Simulation summary

* H/Ge(110) at a coverage of one H on every top-layer Ge atom, etch step (*Ge)(*GeH)2Ge(CH3) + H2O(g) → (*Ge)(*GeH)Ge(CH3)(OH) + *GeH2 (H2O breaking the Ge-Ge chain bond), 1.36 nm² cell: r2SCAN+rVV10 (remark: its k-points omit Γ, so the gap may be too wide) E$_{HOMO}$ (slab, before reaction, vs. vacuum) -4.87 eV, pre-reaction lowest unoccupied energy level of the slab with respect to vacuum -2.74 eV
* β-phase Si$_3$N$_4$(0001) at coverages of 6.0 NH$_2$ nm⁻² and 6.0 NH nm⁻², reaction N-AlMeCl* + N2H4 → N-AlCl(NHNH2)* + CH4 (co-reactant's ligand exchange; following N-H* + AlMe2Cl → N-AlMeCl* + CH4; the grafted Al is bonded to one N and two NH2 of the surface), 1.50 nm² cell: r2SCAN+rVV10 pre-reaction HOMO level of the slab relative to E$_{vac}$ -4.83 eV, lowest unoccupied energy level of the starting slab with respect to vacuum -0.90 eV, change in the supercell dipole moment along the outward surface normal from the pre-reaction surface to the TS -0.10 e Å
* otherwise clean AlN(10-10), reaction C2H5* + H* → C2H6(g) (recombinative desorption) at two top atoms that face each other across a trough (Al-C2H5 and N-H), 1.23 nm² cell: r2SCAN+rVV10 (remark: its k-points omit Γ, so the gap may be too wide) slab HOMO energy vs. vacuum after reaction (any gas-phase product removed) -5.84 eV, slab LUMO energy relative to vacuum after the reaction step (any gaseous product removed) -2.42 eV
* SiO$_2$(101) (α-cristobalite, 4.9 single silanols/nm²), reaction Sn-O-H* + LaCp3 → Sn-O-La(C5H5)2* + CpH (next cycle's ligand exchange; following O-H* + SnCl4 → O-SnCl3* + HCl and then O-SnCl3* + H2O → O-SnCl2(OH)* + HCl and then O-SnCl2(OH)* + H2O → O-SnCl(OH)2* + HCl and then O-SnCl(OH)2* + H2O → O-Sn(OH)3* + HCl; the grafted Sn is bonded to one O and one OH of the surface), 1.63 nm² cell: r2SCAN+rVV10 (remark: the starting surface has a lower form) pre-reaction HOMO level of the slab relative to E$_{vac}$ -7.86 eV, lowest unoccupied energy level of the starting slab with respect to vacuum -2.91 eV, change in the supercell dipole moment along the outward surface normal from the pre-reaction surface to the TS 0.07 e Å
* F/Si(110) at a coverage of one F on every top-layer Si atom, etch step (*Si)(*SiF)2SiF + F2(g) → (*SiF)2SiF2 + *SiF (F2 breaking the Si-Si back bond), 1.25 nm² cell: r2SCAN+rVV10 (remark: its k-points omit Γ, so the gap may be too wide) E$_{HOMO}$ (slab, before reaction, vs. vacuum) -7.01 eV, pre-reaction lowest unoccupied energy level of the slab with respect to vacuum -5.02 eV, slab HOMO energy vs. vacuum after reaction, with any gas-phase product removed -7.10 eV, lowest unoccupied energy level of the slab relative to vacuum after the reaction step and removal of any gaseous product -5.08 eV
* bare Si0.5Ge0.5(100), with buckled dimers (p(2×2)), etch step CH3F(g) → CH3 (on 1 Ge) + F (on 1 Si) (CH3F breaking its C-F bond), 1.22 nm² cell: r2SCAN+rVV10 (remark: its k-points omit Γ, so the gap may be too wide; one random arrangement of the alloy) E$_{HOMO}$ (slab, before reaction, vs. vacuum) -5.29 eV, pre-reaction lowest unoccupied energy level of the slab with respect to vacuum -4.72 eV
* (0001)-oriented 4H-SiC in which every outermost silicon atom carries one hydrogen atom, etch step (*C)3Si• + PF5(g) → (*C)3SiF + PF4(g) (the dangling bond taking F from PF5), 0.98 nm² cell: r2SCAN+rVV10 (remark: on the hexagonally stacked one of this polytype's two terraces) slab HOMO energy vs. vacuum after reaction, with any gas-phase product removed -6.31 eV, lowest unoccupied energy level of the slab relative to vacuum after the reaction step and removal of any gaseous product -3.49 eV, Δμ$_⊥$ per cell (outward positive, post-step minus pre-step surface, any gas product gone) -0.10 e Å
* bare monoclinic ZrO2(-111), reaction N2H4 → NHNH2* + H* (dissociative adsorption), 1.33 nm² cell: r2SCAN+rVV10 pre-reaction HOMO level of the slab relative to E$_{vac}$ -6.88 eV, lowest unoccupied energy level of the starting slab with respect to vacuum -2.72 eV, change in the supercell dipole moment along the outward surface normal from the pre-reaction surface to the TS 0.47 e Å
* clean β-Ga$_2$O$_3$(010) surface, etch step *OH + *OH → *O + H2O(g) (H2O forming from OH and a neighbouring OH; once the site has reacted with 2 HF), 1.37 nm² cell: r2SCAN+rVV10 (remark: the initial surface may have a lower form; the surface is metastable, as it has a lower form) E$_{HOMO}$ (slab, before reaction, vs. vacuum) -6.36 eV, pre-reaction lowest unoccupied energy level of the slab with respect to vacuum -4.57 eV
* adsorbate-free GaP(110), reaction Zn(C2H5)2(g) → ZnC2H5* + C2H5* (dissociative adsorption; ZnC2H5 goes to the P atom and C2H5 to the Ga atom) at two bonded surface atoms (bare Ga and bare P), 1.25 nm² cell: r2SCAN+rVV10 (remark: its k-points omit Γ, so the gap may be too wide) pre-reaction HOMO level of the slab relative to E$_{vac}$ -5.79 eV, lowest unoccupied energy level of the starting slab with respect to vacuum -3.92 eV
* α-Al$_2$O$_3$(1-102) bearing 4.1 terminal OH and 4.1 bridging OH per nm² (hydroxylated), reaction O-H* + TiCl4 → O-TiCl3* + HCl (first ligand exchange), 1.22 nm² cell: r2SCAN+rVV10 (remark: other bonds change too) slab HOMO energy vs. vacuum after reaction (any gas-phase product removed) -7.26 eV, slab LUMO energy relative to vacuum after the reaction step (any gaseous product removed) -4.32 eV, outward dipole of the supercell after the reaction and removal of any gaseous by-product, minus that of the pre-reaction surface -0.61 e Å
* hydroxylated monoclinic HfO$_2$(-111) surface bearing 2.3 terminal OH and 2.3 bridging OH per nm², reaction O-AlMe2* + H2O → O-AlMe(OH)* + CH4 (co-reactant's ligand exchange; following O-H* + AlMe3 → O-AlMe2* + CH4; the grafted Al is bonded to one O and one OH of the surface), 1.31 nm² cell: r2SCAN+rVV10 slab HOMO energy vs. vacuum after reaction (any gas-phase product removed) -6.84 eV, slab LUMO energy relative to vacuum after the reaction step (any gaseous product removed) -2.01 eV, outward dipole of the supercell after the reaction and removal of any gaseous by-product, minus that of the pre-reaction surface 0.14 e Å